{"compound": "Ti₂MoPt", "space_group": "P4/mmm", "method": "PBEsol", "DOS within ~0.4 eV of E_F [states/eV per atom]": 0.702, "highest zone-center phonon frequency of the computed cell [1/cm]": 324.5}
{"compound": "V₅FeRu₂", "space_group": "Cmmm", "method": "r2SCAN", "DOS within ~0.4 eV of E_F [states/eV per atom]": 0.968, "highest zone-center phonon frequency of the computed cell [1/cm]": 310.4}
{"compound": "ZrCoSi", "space_group": "P4/nmm", "method": "HSE12s", "DOS within ~0.4 eV of E_F [states/eV per atom]": 0.437}
{"compound": "La₂SeO", "space_group": "P4/mmm", "method": "r2SCAN", "DOS within ~0.4 eV of E_F [states/eV per atom]": 0.534}
{"compound": "ordered BaPdTe₀.₇₅Se₀.₂₅", "space_group": "Imm2", "method": "PBEsol", "DOS within ~0.4 eV of E_F [states/eV per atom]": 0.175, "highest zone-center phonon frequency of the computed cell [1/cm]": 174.4, "BaPdTe–BaPdSe mixing energy (P63/mmc endmembers as reference) [meV per atom]": 7.210}
{"compound": "YHfRu₂", "space_group": "P4/mmm", "method": "HSEsol", "DOS within ~0.4 eV of E_F [states/eV per atom]": 0.325}
{"compound": "CuAlGaO₄", "space_group": "Imma", "method": "PBEsol+D3", "DOS within ~0.4 eV of E_F [states/eV per atom]": 0.396, "spin polarization P close to the Fermi level [%]": -69.55, "largest atomic spin magnetic moment [Bohr magnetons]": 0.621}
{"compound": "Au₂SiBi₂", "space_group": "P2₁/m", "method": "PBEsol", "DOS within ~0.4 eV of E_F [states/eV per atom]": 0.439, "VRH shear modulus G [GPa]": 10.28, "modulus of elasticity (Hill average) [GPa]": 29.30, "highest zone-center phonon frequency of the computed cell [1/cm]": 331.7, "ν (Hill average)": 0.425, "longitudinal sound velocity v_l (polycrystalline) [km/s]": 2.615}
{"compound": "Pt2RhAuZn2", "space_group": "I4/mmm", "method": "PBEsol", "DOS within ~0.4 eV of E_F [states/eV per atom]": 0.697, "VRH shear modulus G [GPa]": 48.01, "modulus of elasticity (Hill average) [GPa]": 133.7, "highest zone-center phonon frequency of the computed cell [1/cm]": 226.9, "Pt₃AuZn₂–Rh₃AuZn₂ mixing energy (P4/mmm endmembers as reference) [meV per atom]": -0.084, "ν (Hill average)": 0.393}
{"compound": "CaYZn", "space_group": "Cm", "method": "LDA", "DOS within ~0.4 eV of E_F [states/eV per atom]": 0.969}
{"compound": "LaOsSi3", "space_group": "Fmm2", "method": "r2SCAN", "DOS within ~0.4 eV of E_F [states/eV per atom]": 0.344, "highest zone-center phonon frequency of the computed cell [1/cm]": 422.3}
{"compound": "ordered MgHf₀.₅Zr₁.₅In₃", "space_group": "I4mm", "method": "TM", "DOS within ~0.4 eV of E_F [states/eV per atom]": 0.554}
{"compound": "Ca₂ZnNiRu", "space_group": "Cm", "method": "r2SCAN", "DOS within ~0.4 eV of E_F [states/eV per atom]": 0.480, "spin polarization P close to the Fermi level [%]": -9.03, "highest zone-center phonon frequency of the computed cell [1/cm]": 229.4, "largest atomic spin magnetic moment [Bohr magnetons]": 0.636, "Ca₂ZnNi₂–Ca₂ZnRu₂ mixing energy (Immm endmembers as reference) [meV per atom]": 30.8}
{"compound": "Zr₄CuRh", "space_group": "P4/mmm", "method": "r2SCAN", "DOS within ~0.4 eV of E_F [states/eV per atom]": 0.738, "highest zone-center phonon frequency of the computed cell [1/cm]": 223.9}
{"compound": "Hf₃VSi₂", "space_group": "Cmmm", "method": "WC", "remark": "doubtful: the average over energy may be far from the value at the Fermi level itself, and can even change the other way", "DOS within ~0.4 eV of E_F [states/eV per atom]": 0.702}
{"compound": "InSb (indium monoantimonide)", "space_group": "Cmcm", "system": "ε_biax = +1.2% in the (010) plane", "method": "r2SCAN", "DOS within ~0.4 eV of E_F [states/eV per atom]": 0.387, "strain energy [meV per atom]": 2.101, "mean in-plane stress σ_∥ (positive = tensile) [GPa]": 0.822}
{"compound": "CSi₃", "space_group": "P2/m", "method": "LDA", "DOS within ~0.4 eV of E_F [states/eV per atom]": 0.165, "highest zone-center phonon frequency of the computed cell [1/cm]": 844.4}
{"compound": "Pb₃GeSi₁₀", "space_group": "R3m", "system": "in the Sn₃GeSi₁₀ lattice", "method": "HSE06", "DOS within ~0.4 eV of E_F [states/eV per atom]": 0.074}
{"compound": "ordered TiS₀.₄Se₁.₂Te₀.₄", "space_group": "P3m1", "system": "+2% equibiaxial strain in (0001), other strain components zero", "method": "LDA", "DOS within ~0.4 eV of E_F [states/eV per atom]": 0.508}
{"compound": "Fe2P-type Pd₂Ge", "method": "AM05", "DOS within ~0.4 eV of E_F [states/eV per atom]": 0.244}
{"compound": "ScTiAg4", "space_group": "P4/mmm", "method": "PBEsol", "DOS within ~0.4 eV of E_F [states/eV per atom]": 0.504, "spin polarization P close to the Fermi level [%]": 12.37, "largest atomic spin magnetic moment [Bohr magnetons]": 0.424}
{"compound": "Pd₃Pt₂AuIn₆", "space_group": "Immm", "method": "PBEsol", "DOS within ~0.4 eV of E_F [states/eV per atom]": 0.325, "highest zone-center phonon frequency of the computed cell [1/cm]": 165.8}
{"compound": "HfSc3Ta4Ga4", "space_group": "I4mm", "system": "-4.5% uniaxial strain along [100], other dimensions held", "method": "mBEEF", "DOS within ~0.4 eV of E_F [states/eV per atom]": 0.733}
{"compound": "Y₃C₂", "space_group": "C2/m", "method": "HSE06", "DOS within ~0.4 eV of E_F [states/eV per atom]": 0.248}